According to r2SCAN, the Co interstitial (Coᵢ) in MgZr₃N (Pm-3m, #221) has a single-atom cobalt binding energy in the host of -1.17 eV, a relaxation volume of one Co interstitial of 6.5 Å³ and a difference in total cell magnetic moment (with minus without one interstitial Co atom) of 0.00 Bohr magnetons.
At the r2SCAN level, interstitial Co in Hf4SiN3 (P63/mmc) (remark: with the framework broken) shows a single-atom cobalt binding energy in the host of 0.83 eV.
At the PBEsol level, the Co interstitial (Coᵢ) in Zr₅N₂ (C2/c, #15) shows a single-atom cobalt binding energy in the host of -0.77 eV, a relaxation volume of one Co interstitial of 11.6 Å³ and a difference in total cell magnetic moment (with minus without one interstitial Co atom) of 0.00 Bohr magnetons.
According to LDA, interstitial Co in Nb3AlC2 (P63/mmc) has a single-atom cobalt binding energy in the host of -0.48 eV, a relaxation volume of one Co interstitial of 6.3 Å³ and a difference in total cell magnetic moment (with minus without one interstitial Co atom) of 0.00 Bohr magnetons.
At the r2SCAN level, interstitial Co in SrSiO3 (P-1) shows a single-atom cobalt binding energy in the host of -3.95 eV, a relaxation volume of one Co interstitial of 11.4 Å³ and a difference in total cell magnetic moment (with minus without one interstitial Co atom) of 1 Bohr magnetons.
At the r2SCAN+rVV10 level, the Co interstitial (Coᵢ) in ordered Mg₀.₂Zn₀.₈Te (P3m1, #156) (remark: with one Zn atom pushed out of its site, with the framework broken) shows a single-atom cobalt binding energy in the host of -2.47 eV.
At the r2SCAN level, the Co interstitial (Coᵢ) in MoRu₇ (P-6m2, #187) shows a single-atom cobalt binding energy in the host of -5.68 eV, a relaxation volume of one Co interstitial of 18.1 Å³ and a difference in total cell magnetic moment (with minus without one interstitial Co atom) of 0.00 Bohr magnetons.
According to r2SCAN, the Co interstitial (Coᵢ) in Nb₃Te (Pm-3n, #223) has a single-atom cobalt binding energy in the host of -3.27 eV, a relaxation volume of one Co interstitial of 18.2 Å³ and a difference in total cell magnetic moment (with minus without one interstitial Co atom) of 0.00 Bohr magnetons.